At the r2SCAN+rVV10 level, the reaction O-[C5H10F3Si]* + Ru(EtCp)2 → O-Ru(EtCp)* + [C5H10F3Si]EtCp (Ru(EtCp)2 = bis(ethylcyclopentadienyl)ruthenium) at a full inhibitor layer of (dimethylamino)dimethyl(3,3,3-trifluoropropyl)silane (bound by SiMe2(C2H4CF3)(NMe2) + H* → SiC5H10F3* + C2H7N; 0.7 per nm²) on SiOCH, modeled as methylated amorphous SiO₂ with 2.8 Si-CH₃ and 1.4 OH per nm² (1.45 nm² periodic slab model) (remark: not checked against measurements; a higher saddle may lie on the way; from a constrained structure, not a true saddle; one patch of a glass that a learned potential made; the slab may have a lower form) shows an apparent barrier (transition state vs. separated reactants) of 2.71 eV and an activation barrier from the adsorbed state of 3.42 eV.